## Pd-In compound PdIn$_5$ (space group P4/mmm)
PET-OMat-S (machine-learned potential) results
Voigt–Reuss–Hill shear modulus: 12.47 GPa
Young's modulus (Voigt–Reuss–Hill average): 33.16 GPa
elastic stiffness constant C$_{11}$: 48.02 GPa
elastic stiffness constant C$_{12}$: 25.56 GPa
elastic stiffness constant C$_{13}$: 21.40 GPa
elastic stiffness constant C$_{33}$: 58.55 GPa

## Ga3NP2 (space group P3m1)
DFT-r2SCAN results
Voigt–Reuss–Hill shear modulus: 58.43 GPa
Young's modulus (Voigt–Reuss–Hill average): 147.5 GPa
elastic stiffness constant C$_{11}$: 180.5 GPa
elastic stiffness constant C$_{12}$: 67.57 GPa
elastic stiffness constant C$_{13}$: 51.41 GPa
elastic stiffness constant C$_{33}$: 232.7 GPa